Computed values

| Crystal | Symmetry | Functional | Volume by a learned potential, on a structure that it relaxed and DFT didn't [Å³ per atom] | Formation energy by a learned potential, on a structure that it relaxed and DFT didn't [eV per atom] | Energy above rivals by a learned potential, on a structure that it relaxed and DFT didn't [meV per atom] |
|---|---|---|---|---|---|
| F2HfLa2O10Si3 | No. 9 | a learned potential, on a structure that the potential relaxed and DFT didn't | 12.57 | -3.588 | 110 |
| AlAu2Ti2 | No. 139 | a learned potential, on a structure that the potential relaxed and DFT didn't | 16.38 | -0.354 | 139 |